Calculated properties

crystal & space group & case & theory & remark & energy relative to the ferromagnetically initialized configuration [meV per V atom] \\
\hline
vanadium diselenide & P3̄m1 & spins alternating (10-11) planes & MS-PBEl & doubtful: it includes the strain energy of another functional's geometry & 22.71 \\
CsVSe₂ & C2/c & no spin & LDA & doubtful: it includes the strain energy of another functional's geometry & 12.26 \\